Computed values

ScTaGa2As2 (space group F222) (+1% biaxial strain in the (100) plane) was studied in DFT-PBEsol, where its maximum first-shell Ta–neighbour separation r_max equals 2.949 angstrom and its strain perpendicular to the (100) plane equals -0.598 %.